Computed values

Formula & Case & Method & Remark & Result \\
\hline
TiN(100) (clean surface) & MoCl5 adsorbed on a full inhibitor layer of p-toluidine (bound by toluidine → C7H8N* + ½ H2; 5.6 per nm²), less one molecule per cell,, surface cell area 1.78 nm² & rev-vdW-DF2//r2SCAN+rVV10 & not checked against measurements; the adsorbed precursor is ionized, so this holds only at about one per cell & molecular adsorption energy (negative if bound) -1.10 eV \\
amorphous SiO$_2$ surface bearing 4.1 OH groups per nm² & reaction O-[C3H9Si]* + GaCl3 → O-GaCl2* + [C3H9Si]Cl at a full inhibitor layer of (dimethylamino)trimethylsilane (bound by SiMe3(NMe2) + H* → SiC3H9* + C2H7N; 2.8 per nm²), less one molecule per cell,, surface cell area 1.45 nm² & r2SCAN+rVV10 & one patch of a glass that a learned potential made; the slab has a lower form & Bader charge of the reacting O atom at the transition state -1.52 e; Bader charge of the reacting Si atom at the transition state 2.83 e; Bader charge of the reacting Ga atom at the transition state 1.75 e; Bader charge of the reacting Cl atom at the transition state -0.62 e \\
clean Mo(110) & reaction MoO2Cl2 → MoO2Cl* + Cl* at a full inhibitor layer of tris(dimethylamino)(methyl)silane (bound by SiMe(NMe2)3 → SiC5H15N2* + C2H6N*; 1.3 per nm²), less one molecule per cell,, cell footprint 1.54 nm², gas pressure set to 10 Pa & transition-state theory on rev-vdW-DF2//r2SCAN+rVV10 & not checked against measurements; an upper limit; with estimated vibrations & log10 of the reaction probability per collision (400 °C) 0.0 \\
clean Cu(111) & (2,4-dimethylpentadienyl)(ethylcyclopentadienyl)ruthenium adsorbed on a full inhibitor layer of butanethiol (bound by BuSH → C4H9S* + ½ H2; 6.1 per nm²), surface cell area 1.48 nm² & rev-vdW-DF2//r2SCAN+rVV10 & not checked against measurements & molecular adsorption energy (negative if bound) -0.40 eV \\
a-MoO$_3$ surface (4.1 OH nm⁻²) representing the native oxide of molybdenum & reaction Ru(tmm)(CO)3 → Ru(tmm)(CO)2* + CO (Ru(tmm)(CO)3 = tricarbonyl(trimethylenemethane)ruthenium) at a full inhibitor layer of 3-hexyne (bound by hexyne + H* → C6H11*; 2.7 per nm²), less one molecule per cell,, surface cell area 1.46 nm² & r2SCAN+rVV10 & not checked against measurements; an unconfirmed saddle; one patch of a glass that a learned potential made & shift of the transition-state energy by the inhibitor (inhibited less uninhibited surface, each at its best site) 0.40 eV \\
amorphous HfO$_2$ surface bearing 6.7 OH groups per nm² & reaction O-H* + Hf(NMe2)4 → O-Hf(NMe2)3* + HNMe2 (Hf(NMe2)4 = tetrakis(dimethylamido)hafnium) at a full inhibitor layer of butanoic acid (bound by nPrCOOH + OH* → C4H7O2* + H2O; 5.0 per nm²), less one molecule per cell,, surface cell area 1.19 nm² & r2SCAN+rVV10 & a surface atom is drawn up, over an unknown barrier; an unconfirmed saddle; one patch of a glass that a learned potential made & reacting H-N distance at the transition state 1.40 Å; reacting Hf-O distance at the transition state 2.19 Å; reacting O-H distance at the transition state 1.14 Å; reacting Hf-N distance at the transition state 2.29 Å \\
wurtzite CoO(0001) with 5.7 bridging OH per nm² (a model of cobalt's native oxide), carrying the product of O-H* + Mo(NMe2)4 → O-Mo(NMe2)3* + HNMe2 & H2 adsorbed, surface cell area 1.40 nm² & r2SCAN+rVV10 & the precursor's own reaction is doubtful; the reference surface relaxed to a lower form & shortest distance from the molecule's H to the surface's O 2.47 Å; net Bader charge of the adsorbed molecule -0.01 e \\
clean W(110) & reaction Mo(NMe2)4 → Mo(NMe2)3* + NMe2* (Mo(NMe2)4 = tetrakis(dimethylamido)molybdenum) at a full inhibitor layer of aniline (bound by aniline → C6H6N* + ½ H2; 2.7 per nm²), less one molecule per cell,, cell footprint 1.48 nm², gas pressure set to 10 Pa & transition-state theory on rev-vdW-DF2//r2SCAN+rVV10 & not checked against measurements; a higher saddle may lie on the way; its electronic state is in doubt; the product can fall back, so it assumes a further step that takes 1 s; with estimated vibrations & log10 of the net rate per site in s⁻¹, ignoring competing reactions (150 °C) -15.0; log10 of the net rate per site in s⁻¹, ignoring competing reactions (250 °C) -15.4; log10 of the net rate per site in s⁻¹, ignoring competing reactions (350 °C) -15.8 \\
bare cubic TaN(100), distorted versus amorphous SiO2 with 4.1 OH per nm² & initial uptake of bis(ethylbenzene)molybdenum with no inhibitor, precursor pressure at the surface 10 Pa & transition-state theory on rev-vdW-DF2//r2SCAN+rVV10 (no better than guessing on published processes) & this method missed its lab check on sticking probabilities; first steps on ideal surfaces, not a film's selectivity; one patch of a glass that a learned potential made; the limits are for a further step that takes 1 s or no time; the slab has a lower form; this approach missed its lab check on selectivity; uptake on SiO2 is rough; uptake on TaN(100) may be too high & lower limit of log10 of the uptake rate on TaN(100) over that on SiO2 (150 °C) 6.5; lower limit of log10 of the uptake rate on TaN(100) over that on SiO2 (250 °C) 6.4; lower limit of log10 of the uptake rate on TaN(100) over that on SiO2 (350 °C) 6.2; upper limit of log10 of the uptake rate on TaN(100) over that on SiO2 (150 °C) 8.9; upper limit of log10 of the uptake rate on TaN(100) over that on SiO2 (250 °C) 10.9; upper limit of log10 of the uptake rate on TaN(100) over that on SiO2 (350 °C) 12.2 \\
Si0.5Ge0.5(100), with OH on each dimer's Si and H on its Ge, on alternate sides of the row & reaction MoO2Cl2 → MoOCl2(H)* + O* (in which the surface's Si-Ge bond parts, with what it took from the surface in brackets, with further changes of bonds), 1.22 nm² cell & optB88-vdW//r2SCAN+rVV10 & r2SCAN+rVV10 missed its lab check on barriers; one random arrangement of the alloy & transition-state energy (relative to the separated reactants) -0.11 eV \\
bare Ru(0001) & reaction HfCp(NMe2)3 → Hf(C5H5)(NMe2)2* + NMe2* (HfCp(NMe2)3 = (cyclopentadienyl)tris(dimethylamido)hafnium) at a full inhibitor layer of benzenethiol (bound by PhSH → C6H5S* + ½ H2; 1.9 per nm²), 1.57 nm² cell & r2SCAN+rVV10 & the inhibitors move aside, over an unknown barrier & reacting Hf-N distance at the transition state 3.36 Å; reacting N-Ru distance at the transition state 2.13 Å \\
amorphous Si3N4 with 4.3 NH2 and 4.3 NH per nm², carrying the product of N-H* + MoCp2H2 → N-MoH2(C5H5)* + CpH & reaction MoH2(C5H5)* + H2 → MoH3(C5H5)* + H* (with that H on an atom that held the fragment), 1.16 nm² cell, gas at 10 Pa & transition-state theory on optB88-vdW//r2SCAN+rVV10 & not checked against measurements; includes a rearrangement of the surface; its edge-sharing tetrahedra may be unusually reactive; one patch of a glass that a learned potential made; the product can fall back, so it assumes a further step that takes 1 s; the slab has a lower form & log10 of the net rate per site in s⁻¹, ignoring competing reactions (150 °C) -12.4; log10 of the net rate per site in s⁻¹, ignoring competing reactions (250 °C) -12.1; log10 of the net rate per site in s⁻¹, ignoring competing reactions (350 °C) -11.9; log10 of the net rate per site in s⁻¹, ignoring competing reactions (450 °C) -11.7 \\
bare Pt(111) & reaction Ru(tmm)(CO)3 → Ru(tmm)(CO)2* + CO* (Ru(tmm)(CO)3 = tricarbonyl(trimethylenemethane)ruthenium) at a full inhibitor layer of acetic acid (bound by AcOH → C2H3O2* + ½ H2; 7.2 per nm²), 1.67 nm² cell, gas at 10 Pa & transition-state theory on rev-vdW-DF2//r2SCAN+rVV10 & not checked against measurements; from a constrained structure, not a true saddle; the inhibitors move aside, over an unknown barrier; with estimated vibrations & log10 of the rate constant of the reaction from the adsorbed state in s⁻¹ (250 °C) -26.5 \\
uncovered cubic TaN(100) in a distorted form & reaction [C6H6N]* + Ta(NMe2)5 → NMe2* + [C6H6N]Ta(NMe2)4* (Ta(NMe2)5 = pentakis(dimethylamido)tantalum) at a full inhibitor layer of aniline (bound by aniline → C6H6N* + ½ H2; 3.9 per nm²), cell footprint 1.54 nm², gas pressure set to 10 Pa & transition-state theory on optB88-vdW//r2SCAN+rVV10 & not checked against measurements; from a constrained structure, not a true saddle; its electronic state is in doubt; the ideal slab's distortion is peculiar to this cell; with estimated vibrations & log10 of the rate constant of the reaction from the adsorbed state in s⁻¹ (250 °C) -63.7 \\
Si(100) (2×1) reconstructed surface with every dimer atom capped by one Cl & reaction MoOCl4 → MoOCl4 (which only trades Cl with the surface, and is left with no bond to it), surface cell area 1.18 nm² & rev-vdW-DF2//r2SCAN+rVV10 & r2SCAN+rVV10 missed its lab check on barriers; the saddle covers only part of the step & activation barrier (from the adsorbed state) 0.94 eV; transition-state energy (relative to the separated reactants) 0.54 eV \\
disordered RuO2 layer on Ru(0001), with 3.8 OH per nm² (a model of ruthenium's native oxide) & reaction O-H* + Ru(tmm)(CO)3 → O-Ru(CO)3(tmm·H)* (Ru(tmm)(CO)3 = tricarbonyl(trimethylenemethane)ruthenium) at a full inhibitor layer of acetylacetone (enol) (bound by Hacac + OH* → C5H7O2* + H2O; 2.5 per nm²), 1.57 nm² cell & optB88-vdW//r2SCAN+rVV10 & not checked against measurements; its electronic state is in doubt; one patch of a glass that a learned potential made & transition-state energy (relative to the separated reactants) 0.87 eV; activation barrier (from the adsorbed state) 2.04 eV; shift of the transition-state energy by the inhibitor (inhibited less uninhibited surface, each at its best site) 1.06 eV; reaction energy (from the separated reactants to the adsorbed products) -0.04 eV \\
clean (001) surface of C54-TiSi$_2$ & reaction Hf(NMe2)4 → C8H23HfN4* + H* (by C-H scission; Hf(NMe2)4 = tetrakis(dimethylamido)hafnium) at a full inhibitor layer of 3-hexyne (bound by hexyne → C6H9* + H*; 2.6 per nm²), cell footprint 1.57 nm², gas pressure set to 10 Pa & transition-state theory on r2SCAN+rVV10 & not checked against measurements; the slab has a lower form; with estimated vibrations & log10 of the rate constant of the reaction from the adsorbed state in s⁻¹ (250 °C) -7.5; log10 of the reaction probability per collision (250 °C) -21.2 \\
amorphous Al$_2$O$_3$ surface bearing 7.2 OH groups per nm² & reaction O-H* + MoO2Cl2 → O-MoO2Cl* + HCl at a full inhibitor layer of octylphosphonic acid (bound by OctPO3H2 → OctPO3H2*; 4.5 per nm²), cell footprint 1.11 nm², gas pressure set to 10 Pa & transition-state theory on optB88-vdW//r2SCAN+rVV10 & not checked against measurements; an unconfirmed saddle; one patch of a glass that a learned potential made; the reference layer relaxed to a lower form; the slab has a lower form; with estimated vibrations & log10 of the net rate per site in s⁻¹, ignoring competing reactions (250 °C) -20.3; log10 of the net rate per site in s⁻¹, ignoring competing reactions (400 °C) -15.5; log10 of the net rate per site in s⁻¹, ignoring competing reactions (550 °C) -12.6 \\
clean Co(0001) & reaction [C4H7O]* + Ru(tmm)(CO)3 → [C4H7O]Ru(tmm)(CO)2* + CO (Ru(tmm)(CO)3 = tricarbonyl(trimethylenemethane)ruthenium) at a full inhibitor layer of butanal (bound by butanal → C4H7O* + ½ H2; 6.1 per nm²), less one molecule per cell,, cell footprint 1.47 nm², gas pressure set to 10 Pa & transition-state theory on r2SCAN+rVV10 & not checked against measurements; a structure isn't fully relaxed; from a constrained structure, not a true saddle; the final products' energy is unknown; the reference layer relaxed to a lower form; with estimated vibrations & log10 of the net rate per site in s⁻¹, ignoring competing reactions (150 °C) -49.1; log10 of the net rate per site in s⁻¹, ignoring competing reactions (250 °C) -39.9; log10 of the net rate per site in s⁻¹, ignoring competing reactions (350 °C) -33.7 \\